DFT results

According to r²SCAN, monoclinic Al3B3N8Sc2 (Pm) (under 4 GPa) has a me* of 1.52 mₑ.

At the GGA-PBE level, orthorhombic AlAsInN (Pmm2) shows a volume per atom of 19 A^3/atom.

According to PET-OMat-S (machine-learned potential), TiZrO4 (Cmmm) has a volume per atom of 12 A^3/atom.

At the GGA-PBEsol level, monoclinic GaIn3Se2Te2 (C2) (under biaxial strain of +0.75% in the (010) plane) shows a total energy per atom referenced to zero strain of 0.540 meV/atom and an average in-plane stress (tensile positive) of 0.446 GPa.